A Hf atom (in C7H11HfN; bonded to N and 5 C, and to 2 O of the surface) of the adsorbed product of the step O-H* + O-Hf(C5H5)(NMe2)2* → (O)2Hf(C5H5)(NMe2)* + HNMe2 (earlier: HfCp(NMe2)3 binds at O-H and loses NMe2 as HNMe2) on hydroxylated hexagonal La2O3(0001) with a surface OH concentration of 10.0 × 10¹⁴ cm⁻² (coverage 0.83 per nm²) was studied in r2SCAN+rVV10 (remark: one of several forms of this termination; the surface is metastable, as it has a lower form; the product may have lower forms), where its bond distance R(Hf–N) equals 2.12 Å, its d_min(Hf–C) equals 2.55 Å, its Hf-C bond length (max) equals 2.62 Å, its closest Hf–O contact distance to the surface equals 1.90 Å, its largest Hf(adsorbate)–O(surface) bond distance equals 1.93 Å and its height h above the top non-H atom of the adsorbate-free slab equals 1.2 Å.